Computed values

* sinoite (disilicon dinitride oxide), (B_Si + V_O) complex, charge 0, spin 1/2, about C1 symmetry, nucleus: N with 3 Si at 1.71 to 1.74 Å, 1.74 Å from the atom with the most spin: DD-PBE0 on HSE06 geometries ¹⁴N isotropic hyperfine coupling constant 30.8 MHz, b(¹⁴N) in A∥ = a + 2b 3.30 MHz, e²Qq/h (¹⁴N) -2.25 MHz, ∫(ρ↑ − ρ↓) dV over the atom's Voronoi cell 0.068 electrons
* reaction [SnCl(H2O)3]⁺ + Cl⁻ ⇌ [SnCl2(H2O)2] + H2O in aqueous solution: r²SCAN-D4/SMD//B3LYP-D4 with no outer waters (remark: the same calculation in ωB97M-V/SMD missed its lab check; the method's mean absolute error on like measurements is 8.8 log units) binding constant expressed as log10 K at 25 °C 10.5